NiFe in P-6m2, (11-20) surface, 6.3 Å film by MACE-MPA-0 (machine-learned potential) -> surface energy γ 2.53 J/m2
wurtzite BeSe, (11-20) slab, 11.0 Å thick film by rSCAN (remark: doubtful: it includes the strain energy of another functional's geometry) -> surface energy γ 0.49 J/m2
B2 GaCo in Pm-3m, cubic, (110) slab, 12.2 Å thick film by DFT-PBEsol (remark: doubtful: it includes the strain energy of another functional's geometry) -> surface energy γ 1.76 J/m2
tetragonal CaFeCoP<sub>2</sub> in I-4m2, tetragonal, (100) slab, 5.7 Å thick film by PET-OMat-S (machine-learned potential) -> surface energy γ 1.49 J/m2